Li<sub>2</sub>PdF<sub>4</sub> (lithium palladium fluoride) (space group P2<sub>1</sub>/c)
functional: r2SCAN+rVV10
remark: or more
electron effective mass in the heaviest direction: 50 m₀